r2SCAN+rVV10 run on GaSbS₄ (114) [I4̄, #82] (remark: may be polar) finished: specific surface energy = 0.46 J/m2
r²SCAN run on silver copper vanadium selenide AgCu₂VSe₄ [P4̄2m, #111], (001) surface finished: specific surface energy = 0.38 J/m2